Simulation summary

formula  symmetry  system  method  remark  result
F6GaIn  R-3, rhombohedral  at 600 K  r2SCAN  -  phonon frequency below which 50% of the heat is carried for a grain size of 100 nm 63 cm^-1; phonon frequency below which 90% of the heat is carried for a grain size of 100 nm 284 cm^-1
AgMg2GaTe4  I-42m  -  r²SCAN and r²SCAN+rVV10  signs depend on the cell's orientation  ionic Pockels coefficient r63 0.48 pm/V; ionic Pockels coefficient r41 0.02 pm/V
Bi3ScSe6  P21/m  -  r²SCAN + spin-orbit coupling  The undoped crystal's own electrons and holes change the coefficient by 10 μV/K or more up to 10¹⁹ per cm³ at 600 K and up to 10²⁰ at 900 K, and the second set's often at heavier doping and lower temperature too. Those values, of which some even have their sign reversed, hang on the gap, and on giving electrons and holes the same relaxation time. r2SCAN usually makes a gap too narrow. HSE06 gives these bands a gap of 0.56 eV  conductivity-to-relaxation-time ratio (undoped, most conductive direction, 300 K) 0.0021 ×10¹⁸ per Ω m s; conductivity-to-relaxation-time ratio (undoped, most conductive direction, 600 K) 0.20 ×10¹⁸ per Ω m s; conductivity-to-relaxation-time ratio (undoped, most conductive direction, 900 K) 1.0 ×10¹⁸ per Ω m s; undoped electrical conductivity normalised by relaxation time τ (second principal axis, 300 K) 0.0011 ×10¹⁸ per Ω m s; undoped electrical conductivity normalised by relaxation time τ (second principal axis, 600 K) 0.099 ×10¹⁸ per Ω m s; undoped electrical conductivity normalised by relaxation time τ (second principal axis, 900 K) 0.60 ×10¹⁸ per Ω m s
AsGaGeS  P3m1, trigonal  -  r²SCAN+rVV10 and r²SCAN  -  elastic constant C11 126 GPa; elastic constant C12 28.3 GPa; elastic constant C13 13.6 GPa; elastic constant C33 27.0 GPa; elastic constant C44 10.5 GPa; elastic constant C14 -6.0 GPa
AlBa2S5Y  Cmc21, orthorhombic  -  r²SCAN+rVV10  -  per-axis rms displacement of Ba atoms from equilibrium at 298 K 0.103 Å; per-axis rms displacement of Y atoms from equilibrium at 298 K 0.091 Å; per-axis rms displacement of Al atoms from equilibrium at 298 K 0.099 Å; per-axis rms displacement of S atoms from equilibrium at 298 K 0.101 Å
Lu2S3  R-3c  -  r2SCAN  -  low-frequency dielectric constant 14.9
LaS3Y  P21/m, monoclinic  at 600 K  r2SCAN  -  heat-carrier mean free path (median) 9.3 nm; median speed of heat-carrying phonons 2.3 km s⁻¹; median relaxation time τ of the heat carriers 3.7 ps
Se2Si  I4/mcm, tetragonal  p-type conduction  r²SCAN + spin-orbit coupling  -  Seebeck coefficient α for a doping density of 1e+18/cm³ at 900 K 706 μV/K; Seebeck coefficient α for a doping density of 1e+19/cm³ at 900 K 508 μV/K; Seebeck coefficient α for a doping density of 1e+20/cm³ at 900 K 313 μV/K; Seebeck coefficient α for a doping density of 1e+21/cm³ at 900 K 138 μV/K